According to ωB97M-V//ωB97X-D3(BJ), the gas-phase dissociation Ru(CO)3(py)⁻ → Ru(CO)2(py)⁻ + CO (py: pyridine) (remark: not checked against measurements) has a dissociation energy at 0 K of 1.46 eV.
According to LAK on r2SCAN geometries, an O atom (bonded to 4 In at 2.14 to 2.23 Å) in amorphous In$_{2}$O$_{3}$ (defect-free, quenched sample 4) (remark: such values missed their lab check; a learned potential made the glass) has a C_Q (e²qQ/h) of ¹⁷O of -1.53 MHz.
According to rev-vdW-DF2, the decomposition of SiH$_{3}$OCH(CH$_{3}$)$_{2}$* into CH$_{3}$CH(CH$_{3}$)O* + SiH$_{3}$* on the Si-terminated (021) facet of TiSi$_{2}$ in the C49 structure (cell axes a < c < b) (remark: this method missed its lab check; DFT didn't follow the whole path) has an activation energy (E$_{a}$) relative to the adsorbed reactant state of 0.76 eV and a TS energy vs. gas-phase reactant of 0.16 eV.
At the ωB97X-D3(BJ) level, gaseous NbBr3⁺ (doublet, cation of: niobium tribromide) shows an E$_{ZPE}$ of 0.078 eV.
At the r2SCAN ΔSCF on r2SCAN+rVV10 geometries level, a surface O atom (bonded to 3 Al; accepting an H bond from O; 2.9 Å below the adsorbate-free surface's top heavy atom) beside intact adsorbed SiMeCl3 on a-Al$_{2}$O$_{3}$ functionalized with OH at 7.2 groups/nm² (coverage 0.90 per nm²) (remark: its lab check passed, but had no case like this; one small patch, and a learned potential made the glass; the surface is metastable, as it has a lower form; at best metastable, as a reacted form is lower; a bond of the surface opens) shows an O 1s binding energy (referenced to the vacuum level of the adsorbate-free surface, calibrated to one measured line) of 535.97 eV, a ΔE$_{B}$(O 1s) relative to the substrate line of -0.06 eV, an initial-state term of ΔE$_{B}$(O 1s) relative to the substrate line of -0.12 eV and a final-state term of ΔE$_{B}$(O 1s) relative to the substrate peak of 0.06 eV.
At the DFT (r2SCAN) level, a Ga atom (bonded to 4 O; 2.59 Å from the defect) at interstitial H (charge -1; as H on metal; nearest metals Zn at 1.6 Å, Ga at 2.6 Å, Zn at 2.6 Å, Zn at 3.0 Å and Ga at 3.1 Å) in non-crystalline Ga-Zn oxide of metal composition Ga:Zn = 1:1 (remark: such values missed their lab check; a learned potential made the glass; usually not the lowest form at this charge; the sign means little, as η is near 1) shows a C_Q(⁷¹Ga) of -10.6 MHz and an EFG asymmetry parameter η of 0.98.
According to RPBE//rev-vdW-DF2, Rh(acac)(CO)2 adsorbed on Rh(111) precovered with 7.6 O per nm² (1.57 nm² cell, acac: acetylacetonate) (remark: the same calculation in rev-vdW-DF2 missed its lab check on clean surfaces; the layer rearranges into a higher form than its reference, and a lower one may exist; the search may have missed a lower arrangement of the layer) has a surface binding energy of the adsorbate, E$_{b}$ (negative if bound) of 1.29 eV and a shift in adsorption energy vs. the clean surface (positive if weaker) of 1.97 eV.
At the ωB97X-D3(BJ) level, the gas-phase oxidative addition Rh(acac)(CO) + NH3 → RhH(acac)(NH2)(CO) (acac: acetylacetonate) (remark: a species has a lower, rearranged form) shows a partial charge on the product's rhodium atom (Hirshfeld scheme) of 0.43 e.